Simulation summary

Calculations on a substitutional La impurity at the Ca site in Ca2Zn7Al [P-4m2, #115] (sublattice concentration 1/8) with PET-OMat-S (machine-learned potential) yield a substitution energy E_sub of -0.67 eV.
With r²SCAN, we obtain for Au substituting for Cu in HfCu4Al [F-43m] (1 in 16) a substitution energy E_sub of 0.03 eV.
With HSE, we obtain for a substitutional Ti impurity at the Ir site in CuIrS2 [P21/m, #11] (sublattice concentration 1/8) (remark: doubtful: it includes the strain energy of another functional's geometry) a substitution energy E_sub of -1.87 eV.
With OFR2, we obtain for Ta at a substitutional site in iridium (Ir) (sublattice concentration 1/27) (remark: doubtful: it includes the strain energy of another functional's geometry) a substitution energy E_sub of -2.51 eV.
With LDA, we obtain for a substitutional As impurity at the Sb site (3-fold site) in stibnite antimony trisulfide [Pnma, #62] (sublattice concentration 1/16) (remark: doubtful: it includes the strain energy of another functional's geometry) a substitution energy E_sub of 0.45 eV.
Calculations on Re at a substitutional site in palladium (Pd) (sublattice concentration 1/27) with MS-PBEl (remark: doubtful: it includes the strain energy of another functional's geometry) yield a substitution energy E_sub of -0.12 eV.
Calculations on a substitutional Zn impurity at the Ag site (3-fold site) in Ag4TeO4S [P213, #198] (sublattice concentration 1/16) with vdW-DF2 (remark: doubtful: it includes the strain energy of another functional's geometry) yield a substitution energy E_sub of -0.55 eV.
Calculations on a substitutional Sn impurity at the Si site (5-fold site) in Sr2Au4ZnSi3 [C222, #21] (sublattice concentration 1/9) with vdW-DF (remark: doubtful: it includes the strain energy of another functional's geometry) yield a substitution energy E_sub of -0.07 eV.
With MS-B86bl, we obtain for a substitutional Ga impurity at the Al site (6-fold site) in brownmillerite-type dicalcium aluminate (sublattice concentration 1/8) (remark: doubtful: it includes the strain energy of another functional's geometry) a substitution energy E_sub of 3.07 eV.
With PET-MAD-S 1.6 (machine-learned potential), we obtain for a substitutional As impurity at the Si site in Y3Ag3Si2Ge [P31m, #157] (sublattice concentration 1/6) a substitution energy E_sub of -1.06 eV.
Calculations on a substitutional Ga impurity at the Cd site in CdHg3STe3 [Pmm2, #25] (sublattice concentration 1/4) with MS0 (remark: doubtful: it includes the strain energy of another functional's geometry) yield a substitution energy E_sub of 0.62 eV.
Calculations on a substitutional S impurity at the C site (site 1 of 2) in Si6C [R3m, #160] (sublattice concentration 1/8) with r2SCAN+SOC (remark: doubtful: it includes the strain energy of another functional's geometry) yield a substitution energy E_sub of -2.52 eV.
Calculations on a substitutional Te impurity at the Se site (site 2 of 3) in Cd2Zn4S3Se3 [Pmm2, #25] (sublattice concentration 1/6) with GGA-PBEsol yield a substitution energy E_sub of 0.68 eV.
With GGA-PBEsol, we obtain for a substitutional Bi impurity at the Te site (site 3 of 3) in Mg4Zn4S5Te3 [P3m1, #156] (sublattice concentration 1/9) (remark: doubtful) a substitution energy E_sub of 2.05 eV.
With BEEF-vdW, we obtain for a substitutional Mn impurity at the Sc site (site 1 of 3) in MgSc5 [P-6m2, #187] (sublattice concentration 1/20) (remark: doubtful: it includes the strain energy of another functional's geometry) a substitution energy E_sub of 0.30 eV.
Calculations on a substitutional Pb impurity at the Sn site (site 1 of 2) in HfZrSn2Se8 [P3m1, #156] (sublattice concentration 1/6) with rVV10 yield a substitution energy E_sub of 0.94 eV.
Calculations on a substitutional S impurity at the O site in NaBa2O6I [I4/mmm, #139] (sublattice concentration 1/18) with GGA-PBEsol yield a substitution energy E_sub of 2.86 eV.
Calculations on a substitutional Si impurity at the As site in Pt5NiAs [Pmmm, #47] (sublattice concentration 1/4) with PET-OMat-S (machine-learned potential) yield a substitution energy E_sub of -1.34 eV.
Calculations on P substituting for S (site 1 of 4) in TiMo3S4Se4 [P3m1] (1 in 16) with HSE06+D3(BJ) yield a substitution energy E_sub of 1.79 eV.
With LDA, we obtain for a substitutional Ge impurity at the Sb site in Sn2Sb2Se5 [P-3m1, #164] (sublattice concentration 1/8) (remark: doubtful: it includes the strain energy of another functional's geometry) a substitution energy E_sub of 0.05 eV.
Calculations on a substitutional S impurity at the Cl site in Ba4As2ClI [P2/m, #10] (sublattice concentration 1/4) with r2SCAN+rVV10 yield a substitution energy E_sub of 1.39 eV.
With HSE, we obtain for a substitutional N impurity at the C site in Nb4C2SiGe [P-6m2, #187] (sublattice concentration 1/8) a substitution energy E_sub of -0.49 eV.
With rVV10, we obtain for a substitutional Y impurity at the Te site (3-fold site) in beta-arsenic telluride (sublattice concentration 1/21) a substitution energy E_sub of -1.50 eV.
Calculations on a substitutional S impurity at the Se site (site 2 of 2) in La4SbSe3 [Pmmm, #47] (sublattice concentration 1/12) with LDA (remark: doubtful: it includes the strain energy of another functional's geometry) yield a substitution energy E_sub of -0.40 eV.
Calculations on a substitutional Al impurity at the Ga site in Ti3MoGa2 [P4/mmm, #123] (sublattice concentration 1/8) with r²SCAN yield a substitution energy E_sub of 0.20 eV.
Calculations on a substitutional Cu impurity at the Ge site in thortveitite-type indium germanate (sublattice concentration 1/6) with HSE yield a substitution energy E_sub of 7.34 eV.
With r2SCAN+SOC, we obtain for a substitutional In impurity at the Mg site in Mg2TaPd9 [P4/mmm, #123] (sublattice concentration 1/8) (remark: doubtful: it includes the strain energy of another functional's geometry) a substitution energy E_sub of -0.16 eV.
Calculations on a substitutional Sb impurity at the Al site in vanadium aluminum carbide MAX phase [P63/mmc, #194] (sublattice concentration 1/8) with HSE (remark: doubtful: it includes the strain energy of another functional's geometry) yield a substitution energy E_sub of 1.03 eV.
Calculations on a substitutional Bi impurity at the Sb site in Sn2Sb2Te5 [P-3m1, #164] (sublattice concentration 1/8) with HSE (remark: doubtful: it includes the strain energy of another functional's geometry) yield a substitution energy E_sub of -0.35 eV.
With HSE, we obtain for La substituting for Sr in Ba3SrPt [R-3m] (1 in 7) a substitution energy E_sub of 1.07 eV.
With optB88-vdW, we obtain for Cu substituting for Mn in MnWO4 [P-1] (1 in 6) (remark: doubtful: it includes the strain energy of another functional's geometry) a substitution energy E_sub of 2.09 eV.
With HSE, we obtain for a substitutional Hg impurity at the Cd site (site 4 of 4) in MgCd4S3Se2 [Cm, #8] (sublattice concentration 1/16) a substitution energy E_sub of 1.04 eV.